DFT results

compound & case & functional & remark & result \\
\hline
m-HfO$_{2}$ & defect pair of a C-on-O substitution and a Zr-on-Hf substitution (C$_{O}$–Zr$_{Hf}$), charge +1, spin 1/2, on the O site with 3 Hf at a mean 2.08 Å, about C1 symmetry, nucleus: Zr with 6 O at 2.08 to 2.22 Å and 1 C at 2.14 Å, part of the defect, 2.14 Å from the atom with the most spin & r²SCAN on HSE06 geometries & the isotropic part is numerically unsure by about 3 MHz; the isotropic part lacks core polarization; in a test radical the isotropic part was over 25% off the all-electron value & a$_{iso}$(⁹¹Zr) -2.26 MHz \\
alpha-cristobalite SiO$_{2}$ (101) surface carrying 4.9 × 10¹⁴ single silanols/cm² & band of the O-H stretch of OH bonded to Hf and Zr (one mode per cell) at the reacting site after the step Zr-O-H* + HfCl4 → Zr-O-HfCl3* + HCl (earlier: ZrCl4 binds at O-H and loses Cl as HCl, then H2O replaces the grafted group's Cl with OH, releasing HCl (three times)), A$_{cell}$ = 1.6 nm² & rev-vdW-DF2 & the product may have lower forms & average length of the bonds undergoing the stretching vibration 0.973 Å \\